Calculated properties

ordered W0.25Mo0.75 in R-3m, no. 166 by r2SCAN -> Raman scattering efficiency of the most intense mode 0 ×10⁻⁹ per cm per sr, combined scattering efficiency of all Raman-active modes 0 ×10⁻⁹ per cm per sr
CsCl-type HfCo by r2SCAN -> Raman scattering efficiency of the most intense mode 0 ×10⁻⁹ per cm per sr, combined scattering efficiency of all Raman-active modes 0 ×10⁻⁹ per cm per sr